DFT results

Within PET-OMat-S (machine-learned potential), Ag₁₀InSn [C2/m] is found to have a softest optical mode frequency at q = 0 (negative if unstable) of 54.65 1/cm.

TaVIr2O8 [Immm] was studied in PBEsol, where its softest optical mode frequency at q = 0 (negative if unstable) equals 43.97 1/cm.

MnAlGe [I4mm] (on the lattice of MnAlSi) was studied in LDA, where its softest optical mode frequency at q = 0 (negative if unstable) equals 265.8 1/cm.

AlS [P63/mmc] was studied in optPBE-vdW, where its softest optical mode frequency at q = 0 (negative if unstable) equals 18.52 1/cm.

W₂SiGe [Pmmm] (with the lattice vectors of Ti₂SiGe) was studied in r2SCAN, where its softest optical mode frequency at q = 0 (negative if unstable) equals -98.77 1/cm.

NbAuAl₂ [P4/mmm] (biaxially strained by +2% in the (100) plane) was studied in PET-OMat-S (machine-learned potential), where its softest optical mode frequency at q = 0 (negative if unstable) equals 91.13 1/cm.

Within HISS, Heusler TiCu₂Al is found to have a softest optical mode frequency at q = 0 (negative if unstable) of 150.3 1/cm.

Within PBEsol, Ta2CoAl3 [R-3m] (-0.5% uniaxial strain along [11-20]) is found to have a softest optical mode frequency at q = 0 (negative if unstable) of 105.2 1/cm.